How well do first-principles methods describe Y2SiO4Se (Pbcm)?

Density: calculated: HSE 5.16 g/cm³; r²SCAN 5.14 g/cm³ | expt.: 5.187 g/cm³ (orthorhombic, calculated from X-ray cell)